First-principles data

Compound	Symmetry	Method	Result
Co5IrNi2Si4	I-42m	DFT (r2SCAN)	density of states within about 0.4 eV of the Fermi level 0.911 states/eV per atom; highest zone-centre vibration of the computed cell 453.2 cm⁻¹; energy of mixing from Ir3NiSi2 and Co3NiSi2 in the P-4m2 structure 6.008 meV/atom
W2Mo2GeSi7	P4mm	HSE12	density of states within about 0.4 eV of the Fermi level 0.048 states/eV per atom
Ti2CrMo3	R-3m, #166	hybrid DFT (HSE06)	density of states within about 0.4 eV of the Fermi level 0.432 states/eV per atom; shear modulus (Hill average) 78.52 GPa; Young's modulus (Hill average) 210.3 GPa; highest zone-centre vibration of the computed cell 376.7 cm⁻¹; energy of mixing from TiCr2 and TiMo2 in the Fd-3m structure 13.11 meV/atom; Poisson's ratio (Hill average) 0.339
CsAg2Bi	Pmmn, #59	r2SCAN+rVV10	density of states within about 0.4 eV of the Fermi level 0.154 states/eV per atom